Compound & Space group & System & Theory & Remark & Result \\
\hline
monoclinic ZrO2 & P21/c & Cl on O's site next to a vacancy of O, charge -2, spin 1/2, on the O site with 4 Zr at a mean 2.21 Å and the O site with 3 Zr at a mean 2.09 Å, about C1 symmetry, nucleus: Zr with 6 O at 2.08 to 2.28 Å, 3.28 Å from the atom with the most spin & DD-PBE0 on HSE06 geometries & not checked against measurements & quadrupolar coupling constant of ⁹¹Zr 19.2 MHz \\
Li-Rh-In compound LiRhIn2 & Fm-3m & single-crystalline, (110) top surface, in-plane current with I ⟂ [1-10], specularity parameter p = 0 at all surfaces & r2SCAN + a Boltzmann size-effect model & not checked against measurements; its bulk resistivity comes from a calculation that missed its lab check & 295 K resistivity of a square nanowire, 5 nm × 5 nm cross-section 27.8 micro-ohm cm; 295 K resistivity of a square nanowire, 10 nm × 10 nm cross-section 18.3 micro-ohm cm; 295 K resistivity of a square nanowire, 20 nm × 20 nm cross-section 13.3 micro-ohm cm \\
the reaction SiH3SiH* → SiH3* + SiH* on Si-terminated MnP-type RhSi(011) (axes b < a < c) & - & - & RPBE//rev-vdW-DF2 & - & forward barrier E_a,fwd, referenced to the adsorbed reactant 0.65 eV \\
wurtzite GaN with Zn on 16.7% of the cation sites and Sn on 16.7% of the cation sites & - & stress-free, one quasi-random Ga32Zn8Sn8N48 cell & r2SCAN+rVV10 & not checked against measurements & piezoelectrically stiffened longitudinal sound velocity along the c axis 7.45 km s⁻¹ \\